Simulation summary

Within DFT (r2SCAN), interstitial Cl in zirconium digermanide (ZrGe₂) (space group No. 63) (remark: with the framework broken) is found to have an interstitial chlorine binding energy of -3.77 eV.